Simulation summary

Compound  Symmetry  Method  Result
InAlF₄  P4/mmm  DFT-r2SCAN  electron density of states mass 1.3 m_e; effective density of conduction states at 300 K 3.6e+19 per cm³; distance to the next conduction band 2.30 eV; hole mass 2.7 m_e; hole density of states mass 13 m_e; effective density of valence states at 300 K 1.1e+21 per cm³
Tl₂CrF₆  P3̄m1  r2SCAN+U  electron density of states mass 14 m_e; effective density of conduction states at 300 K 1.3e+21 per cm³; distance to the next conduction band of its spin 1.46 eV; hole mass 3.8 m_e; hole density of states mass 8.8 m_e; effective density of valence states at 300 K 6.6e+20 per cm³
Li2Cu4S3  C2/m  DFT-r2SCAN  electron density of states mass 2.1 m_e; effective density of conduction states at 300 K 7.9e+19 per cm³; distance to the next conduction band 1.32 eV; hole mass 0.49 m_e; hole density of states mass 0.82 m_e; effective density of valence states at 300 K 1.9e+19 per cm³
C₈H₇BrClNO  P2₁/c  r2SCAN+rVV10  electron density of states mass 3.1 m_e; effective density of conduction states at 300 K 1.4e+20 per cm³; distance to the next conduction band 0.00 eV; hole mass 3.1 m_e; hole density of states mass 4.9 m_e; effective density of valence states at 300 K 2.7e+20 per cm³
Rb₂LiGeBr₅  Cmc2₁  r2SCAN+rVV10  electron density of states mass 1.8 m_e; effective density of conduction states at 300 K 6e+19 per cm³; distance to the next conduction band 0.03 eV; hole mass 1.5 m_e; hole density of states mass 2.2 m_e; effective density of valence states at 300 K 8.4e+19 per cm³
rubidium cobalt trichloride (RbCoCl₃)  P6₃/mmc  r2SCAN+U+rVV10  electron density of states mass 18 m_e; effective density of conduction states at 300 K 1.9e+21 per cm³; distance to the next conduction band of its spin 0.00 eV; hole mass 2.9 m_e; hole density of states mass 5.4 m_e; effective density of valence states at 300 K 3.2e+20 per cm³
Li3LaNp2S6  C2/m  DFT-r2SCAN  electron density of states mass 1.1 m_e; effective density of conduction states at 300 K 2.8e+19 per cm³; distance to the next conduction band of its spin 0.00 eV; hole mass 13 m_e; hole density of states mass 11 m_e; effective density of valence states at 300 K 9.7e+20 per cm³
CsBiHgTe₃  Cmcm  r2SCAN+rVV10  electron density of states mass 0.81 m_e; effective density of conduction states at 300 K 1.8e+19 per cm³; distance to the next conduction band 0.79 eV; hole mass 0.61 m_e; hole density of states mass 1.1 m_e; effective density of valence states at 300 K 3e+19 per cm³
Na3Li3Fe2F12  Ia-3d  r2SCAN+U  electron density of states mass 46 m_e; effective density of conduction states at 300 K 7.9e+21 per cm³; distance to the next conduction band of its spin 0.00 eV; hole mass 35 m_e; hole density of states mass 27 m_e; effective density of valence states at 300 K 3.5e+21 per cm³
CsPrMo₂O₈  Pccm  DFT-r2SCAN  electron density of states mass 3.4 m_e; effective density of conduction states at 300 K 1.6e+20 per cm³; distance to the next conduction band 0.17 eV; hole mass 3.5 m_e; hole density of states mass 9.9 m_e; effective density of valence states at 300 K 7.8e+20 per cm³
lithium ytterbium tetraphosphate (LiYbP₄O₁₂)  C2/c  DFT-r2SCAN  electron density of states mass 28 m_e; effective density of conduction states at 300 K 3.7e+21 per cm³; distance to the next conduction band of its spin 0.00 eV; hole density of states mass 14 m_e; effective density of valence states at 300 K 1.3e+21 per cm³; distance to the next valence band of its spin 0.00 eV
Sr2UVS6  P-1  DFT-r2SCAN  electron density of states mass 2.7 m_e; effective density of conduction states at 300 K 1.1e+20 per cm³; distance to the next conduction band of its spin 0.57 eV; distance to the conduction bottom of the other spin 0.92 eV; hole mass 1.6 m_e; hole density of states mass 1.3 m_e
MgTiF5  C2/c  r2SCAN+U  electron density of states mass 30 m_e; effective density of conduction states at 300 K 4.1e+21 per cm³; distance to the next conduction band of its spin 0.12 eV; hole density of states mass 32 m_e; effective density of valence states at 300 K 4.6e+21 per cm³
strontium orthogermanate (Sr₂GeO₄)  P2₁/c  DFT-r2SCAN  electron density of states mass 0.41 m_e; effective density of conduction states at 300 K 6.6e+18 per cm³; distance to the next conduction band 1.39 eV; hole mass 12 m_e; hole density of states mass 17 m_e; effective density of valence states at 300 K 1.7e+21 per cm³
C10H10Cl2N6O  P-1  r2SCAN+rVV10  electron density of states mass 8.7 m_e; effective density of conduction states at 300 K 6.4e+20 per cm³; distance to the next conduction band 0.00 eV; hole mass 27 m_e; hole density of states mass 11 m_e; effective density of valence states at 300 K 8.7e+20 per cm³
InAl₂CrS₆  C2/c  DFT-r2SCAN  electron density of states mass 2.5 m_e; effective density of conduction states at 300 K 9.9e+19 per cm³; distance to the next conduction band of its spin 0.00 eV; distance to the conduction bottom of the other spin 0.43 eV; hole mass 1.9 m_e; hole density of states mass 2.2 m_e
CsKTiS3  C2/c  r2SCAN+rVV10  electron density of states mass 5.1 m_e; effective density of conduction states at 300 K 2.9e+20 per cm³; distance to the next conduction band 0.23 eV; hole mass 1.2 m_e; hole density of states mass 2.7 m_e; effective density of valence states at 300 K 1.1e+20 per cm³
GaAl₄P₅  Imm2  DFT-r2SCAN  electron density of states mass 0.80 m_e; effective density of conduction states at 300 K 1.8e+19 per cm³; distance to the next conduction band 0.19 eV; hole mass 0.57 m_e; hole density of states mass 1.9 m_e; effective density of valence states at 300 K 6.7e+19 per cm³
KNaGdNbO₅  P4/nmm  DFT-r2SCAN  electron density of states mass 0.55 m_e; effective density of conduction states at 300 K 1e+19 per cm³; distance to the next conduction band of its spin 0.17 eV; distance to the conduction bottom of the other spin 0.16 eV; hole mass 1.4 m_e; hole density of states mass 1.8 m_e
TlMnSbI₆  P312  r2SCAN+U+rVV10  electron density of states mass 3.1 m_e; effective density of conduction states at 300 K 1.4e+20 per cm³; distance to the next conduction band of its spin 0.00 eV; hole mass 2.5 m_e; hole density of states mass 2.9 m_e; effective density of valence states at 300 K 1.2e+20 per cm³
Y₄TiSi₂O₉F₆  Cmcm  DFT-r2SCAN  electron density of states mass 9.1 m_e; effective density of conduction states at 300 K 6.9e+20 per cm³; distance to the next conduction band 0.13 eV; hole mass 10 m_e; hole density of states mass 6.3 m_e; effective density of valence states at 300 K 3.9e+20 per cm³
KNa₂HfCl₈  P2/m  r2SCAN+rVV10  electron density of states mass 4.7 m_e; effective density of conduction states at 300 K 2.6e+20 per cm³; distance to the next conduction band of its spin 3.48 eV; hole mass 0.28 m_e; hole density of states mass 4.2 m_e; effective density of valence states at 300 K 2.2e+20 per cm³
SbI2Cl  Imm2  r2SCAN+rVV10  electron density of states mass 1.5 m_e; effective density of conduction states at 300 K 4.4e+19 per cm³; distance to the next conduction band 1.22 eV; hole mass 1.0 m_e; hole density of states mass 3.9 m_e; effective density of valence states at 300 K 1.9e+20 per cm³
NaEuAsS₄  Ama2  DFT-r2SCAN  electron density of states mass 1.4 m_e; effective density of conduction states at 300 K 4.1e+19 per cm³; distance to the next conduction band of its spin 0.30 eV; hole density of states mass 20 m_e; effective density of valence states at 300 K 2.3e+21 per cm³; distance to the next valence band of its spin 0.00 eV